Calculated properties

Calculations on a Zn atom (neighbours O at 1.90, 1.96, 2.02 and 2.14 Å; nearest metal In at 2.82 Å; 1.96 Å from the defect) at an O vacancy (charge +2; the missing O was bonded to 1 In and 3 Zn; nearest metals Zn at 2.0 Å, In at 2.2 Å, Zn at 2.4 Å, Zn at 2.7 Å and Zn at 3.3 Å) in non-crystalline InGaZnO₄ with LAK on r²SCAN geometries (remark: such values missed their lab check; a learned potential made the glass; includes a lasting rearrangement of the glass) yield a ⁶⁷Zn quadrupole coupling C_Q (eQV_zz/h) of -22.2 MHz and an asymmetry parameter η of the electric field gradient tensor of 0.81.